Computed values

1. BiSbF8 (P21/m): r²SCAN+rVV10 maximum phonon frequency 710 1/cm, highest long-wavelength LO phonon frequency ωLO 710 1/cm